DFT results

Crystal	Space group	System	Theory	Remark	Result
MgAu8Ga2	C2/m, monoclinic	-	DFT (r2SCAN)	-	density of states within about 0.4 eV of the Fermi level 0.249 states/eV per atom
niobium(II) oxide	Pm-3m, cubic	Sc replacing Nb, 1/12 substitution	DFT (r2SCAN)	-	density of states within about 0.4 eV of the Fermi level 0.300 states/eV per atom
La2Ni3IrGe4	Cmm2, orthorhombic	-	BEEF-vdW	-	density of states within about 0.4 eV of the Fermi level 0.689 states/eV per atom
Pt3In2	P6_3/mmc, hexagonal	-	DFT (r2SCAN)	doubtful	density of states within about 0.4 eV of the Fermi level 0.206 states/eV per atom
In3Se2S2	R3m, rhombohedral	neutral vacant In site (site 2 of 4), 28-atom simulation cell	DFT (LDA)	-	density of states within about 0.4 eV of the Fermi level 0.153 states/eV per atom
VFeIrPt	Pmmm	-	OFR2	doubtful	density of states within about 0.4 eV of the Fermi level 0.661 states/eV per atom; spin polarisation near the Fermi level -49.65 %; largest spin moment on one atom 2.722 μB
Sc3Rh2In3	P-62m	Ir substituting for Rh, 1 in 6	DFT (r2SCAN)	-	density of states within about 0.4 eV of the Fermi level 0.573 states/eV per atom
Mg5Rh6Bi	C2/m, monoclinic	neutral vacant Mg site (site 2 of 3), 36-atom simulation cell	DFT-PBEsol	-	density of states within about 0.4 eV of the Fermi level 0.515 states/eV per atom
Co2NiAl	P4/mmm, tetragonal	neutral vacant Ni site, 32-atom simulation cell	DFT (LDA)	-	density of states within about 0.4 eV of the Fermi level 1.299 states/eV per atom; spin polarisation near the Fermi level -53.38 %; net spin moment of the cell 20.61 μB; largest spin moment on one atom 1.199 μB
FeCo3PtNi3	P2/m, monoclinic	Mn replacing Co (next to 2 Co, 2 Fe, 6 Ni and 2 Pt), 1/12 substitution	DFT (r2SCAN)	-	density of states within about 0.4 eV of the Fermi level 0.799 states/eV per atom; spin polarisation near the Fermi level -64.49 %; net spin moment of the cell 46.23 μB; largest spin moment on one atom 3.654 μB
Zr6RuBi2	P31m	neutral Bi vacancy, 27-atom cell	r2SCAN+SOC	-	density of states within about 0.4 eV of the Fermi level 0.950 states/eV per atom
Mn6B2Si	Immm, orthorhombic	neutral vacant Si site (12-fold site), 36-atom simulation cell	HSE12	-	density of states within about 0.4 eV of the Fermi level 0.297 states/eV per atom; spin polarisation near the Fermi level -19.65 %; net spin moment of the cell 74.2 μB; largest spin moment on one atom 3.406 μB